Calculated properties

compound; symmetry; case; theory; remark; result
Mo; Im3̄m, no. 229; unsupported (111) film with a thickness of 0.73 nm, made, 8-layer slab at 300 K, current in the [12̄1] direction; PBEsol on rescaled r²SCAN geometries; not checked against measurements; "ballistic conductance per width 7.13 G₀/nm; ballistic conductance per cross-sectional area 0.765 ×10¹⁵ S/m²; ratio to the bulk's ballistic conductance per area 0.598; ratio to the bulk's conductivity (at the same constant relaxation time) 0.241"
Ir; Fm-3m; free-standing 1.09 nm thick (110) film, 8 atomic layers, with 9.5 O atoms/nm² adsorbed in an ordered layer on the top face, 300 K, current along [001]; PBEsol + non-self-consistent spin-orbit coupling on rescaled r²SCAN geometries; not checked against measurements; "ballistic conductance per width 14.4 G₀/nm; ballistic conductance per cross-sectional area 1.03 ×10¹⁵ S/m²; ratio to the bulk's ballistic conductance per area 0.527; ratio to the bulk's conductivity (at the same constant relaxation time) 0.228"
MoSi₂; I4/mmm, no. 139; unsupported (110) film with a thickness of 1.36 nm, made, 6-layer slab at 300 K, current in the [11̄1̄] direction; r2SCAN meta-GGA; not checked against measurements; "ballistic conductance per width 5.04 G₀/nm; ballistic conductance per cross-sectional area 0.287 ×10¹⁵ S/m²; ratio to the bulk's ballistic conductance per area 2.12; ratio to the bulk's conductivity (at the same constant relaxation time) 1.32"
RuAl; Pm3̄m, no. 221; unsupported (111) film with a thickness of 3.01 nm, made, 35-atomic-layer slab, Al termination on both surfaces, 300 K, current ∥ [101̄]; PBEsol + non-self-consistent spin-orbit coupling on rescaled r²SCAN geometries; not checked against measurements; "ballistic conductance per width (Fermi level shifted by -0.2 eV) 38.4 G₀/nm; ballistic conductance per width (Fermi level shifted by -0.1 eV) 34.4 G₀/nm; ballistic conductance per width (Fermi level shifted by +0.1 eV) 31.5 G₀/nm; ballistic conductance per width (Fermi level shifted by +0.2 eV) 27.8 G₀/nm"